Computed values

| compound | space group | method | result |
|---|---|---|---|
| Sr$_{2}$LaFe$_{2}$O$_{7}$ | I4/mmm | r²SCAN+U | states at the Fermi level 0.076 per eV per atom |
| NiIr$_{4}$ZnGa$_{2}$ | P4/mmm | r2SCAN | energy of formation -0.31 eV per atom |
| KLi$_{3}$GeO$_{4}$ | P-1 | r2SCAN | calculated least direct gap 4.96 eV |
| Mg2PuN3 | Pnma | r2SCAN | volume 11.9 Å³ per atom |
| ZnAl$_{2}$TeSe$_{3}$ | P1 | r²SCAN+rVV10 shifted to the HSE06 gap | refractive index at 589 nm (at 44° from a) 2.62; refractive index at 589 nm (at 46° from b) 2.64; refractive index at 589 nm (at 46° from c) 2.65 |
| Ni2Se3 | R-3c | r2SCAN | electrons per atom (filled shells, Ni 3d) 8.7; band centre from the Fermi level (filled shells, Ni 3d) -2.45 eV; electrons per atom (filled shells, Se 4p) 4.4; band centre from the Fermi level (filled shells, Se 4p) -3.87 eV |
| ZnNiAu$_{2}$O$_{6}$ | C2/c | r²SCAN+U | resistivity times mean free path along worst axis 58.7 ×10⁻¹⁶ Ω m²; spin polarisation of current 100 % |
| Cu$_{4}$BiP$_{10}$ | R3m | r2SCAN | electrons per atom (filled shells, P 3p) 3.6; band centre from the Fermi level (filled shells, P 3p) -5.01 eV |